First-principles data

formula, space group, system, method, result
TiNi2Al3, P4/mmm, on the lattice of CoNi2Al3, r2SCAN, "near-Fermi-level density of states (DOS, window half-width ≈ 0.2 eV) 0.422 states/eV per atom"
Ta3Nb, Cmcm, -, PET-OMAD-S (machine-learned potential), V/N 17.6 Å^3/atom
Ta3W2Rh, P4/mmm, -, r2SCAN, V/N 16.5 Å^3/atom
AgCuCdSiS4, I-4, -, PBEsol, V/N 20.0 Å^3/atom